Calculated properties

* tetragonal SrTiO3, Ir_{Ti}, charge +2, spin 3/2, about C1 symmetry, nucleus: Ir with 6 O at 1.89 to 1.92 Å, part of the defect and with the most spin: DFT-HSE06 (remark: transition-metal guests' couplings missed their lab check; much of the isotropic part may be the PAW potential's error; the PAW potential made test molecules' isotropic parts too large; some of the distortion may be the host's own; the orbital term is left out, and may be large; the isotropic part lacks core polarization; in a test radical the isotropic part was over 25% off the all-electron value) A_iso(¹⁹³Ir) -74.7 MHz
* rutile TiO2 (space group P42/mnm, No. 136), Ir_{Ti}, charge +1, spin 1, about D2h symmetry, nucleus: Ir with 6 O at 1.91 to 1.97 Å, part of the defect and with the most spin: PBEsol on HSE06 geometries (remark: transition-metal guests' couplings missed their lab check; much of the isotropic part may be the PAW potential's error; the PAW potential made test molecules' isotropic parts too large; the orbital term is left out, and may be large; the isotropic part lacks core polarization) A_iso(¹⁹³Ir) -46.5 MHz
* alpha-Al2O3, Ir_{Al}, charge -3, spin 1/2, about C1 symmetry, nucleus: Ir with 3 O at 1.98 to 2.25 Å, part of the defect and with the most spin: DD-PBE0 on HSE06 geometries (remark: transition-metal guests' couplings missed their lab check; this charge is never the stable one; much of the isotropic part may be the PAW potential's error; the PAW potential made test molecules' isotropic parts too large; the orbital term is left out, and may be large; the isotropic part lacks core polarization) A_iso(¹⁹³Ir) 255 MHz
* quartz (SiO2) (space group P3221, No. 154), Ir_{Si}, charge -1, spin 1, about C2 symmetry, nucleus: Ir with 4 O at 1.94 to 1.95 Å, part of the defect and with the most spin: PBEsol on HSE06 geometries (remark: transition-metal guests' couplings missed their lab check; much of the isotropic part may be the PAW potential's error; the PAW potential made test molecules' isotropic parts too large; the orbital term is left out, and may be large; the isotropic part lacks core polarization) A_iso(¹⁹³Ir) -42.0 MHz